First-principles data

r²SCAN+rVV10 gives AuCs4SF (I4mm) an energy spacing of the two uppermost valence bands of 0.00 eV. r²SCAN+rVV10 gives C14H18O3 (P1) an energy spacing of the two uppermost valence bands of 0.07 eV. r²SCAN gives FrBrF4 (Immm) an energy spacing of the two uppermost valence bands of 0.28 eV. r²SCAN gives NbAsO4 (Pna21) an energy spacing of the two uppermost valence bands of 0.00 eV. r²SCAN+rVV10 predicts that C15H14FNO2 (C2) has an energy spacing of the two uppermost valence bands of 0.15 eV. r²SCAN+rVV10 gives BaCaBiH (P4/nmm) an energy spacing of the two uppermost valence bands of 0.00 eV. r²SCAN predicts that GePO4F (Pnma) has an energy spacing of the two uppermost valence bands of 0.00 eV. r²SCAN predicts that CsV(PO4)2 (C2/m) has an energy spacing of the two uppermost valence bands of 0.17 eV. r²SCAN predicts that Li4NCl (R-3m) has an energy spacing of the two uppermost valence bands of 0.00 eV. r²SCAN+rVV10 predicts that K2PbSnTe4 (I-42m) has an energy spacing of the two uppermost valence bands of 0.72 eV. r²SCAN gives BiYO4 (P21/c) an energy spacing of the two uppermost valence bands of 0.00 eV. r²SCAN predicts that V3YBa2O11 (P21/c) has an energy spacing of the two uppermost valence bands of 0.00 eV. r²SCAN+rVV10 predicts that NbBrCl3 (C2/m) has an energy spacing of the two uppermost valence bands of 1.06 eV. r²SCAN+rVV10 gives TaRb3Po3Se (R3m) an energy spacing of the two uppermost valence bands of 0.32 eV. r²SCAN+rVV10 predicts that TlRb4I5 (Immm) has an energy spacing of the two uppermost valence bands of 0.56 eV. r²SCAN+rVV10 gives PbHgCl4 (C2/c) an energy spacing of the two uppermost valence bands of 0.09 eV.